{"compound": "Bi4Sb2S3", "space_group": "P-3m1", "system": "biaxial ε_∥ = +2.25%, (0001) plane", "method": "HSE06+D3", "volume [Å³/atom]": 29.1}
{"compound": "wolframite-type scandium orthotantalate", "method": "PBEsol", "volume [Å³/atom]": 11.5}
{"compound": "ZnSiSbAs", "space_group": "I212121", "method": "PBEsol", "volume [Å³/atom]": 24.1}
{"compound": "IrLaH6", "space_group": "R-3m", "system": "biaxial ε_∥ = +1.2%, (11-20) plane", "method": "PBEsol", "volume [Å³/atom]": 9.1}
{"compound": "Ga3P2As", "space_group": "C222", "method": "PET-OMAD-S+D3(BJ) (machine-learned potential)", "volume [Å³/atom]": 20.3}
{"compound": "Mo4WTa", "space_group": "Cmmm", "method": "TM", "volume [Å³/atom]": 16.0}
{"compound": "BiGa2Ir4Nb4Sb", "space_group": "I-4", "method": "r²SCAN", "volume [Å³/atom]": 19.2}
{"compound": "MoTa3SiP3", "space_group": "Amm2", "method": "PBEsol", "volume [Å³/atom]": 15.3}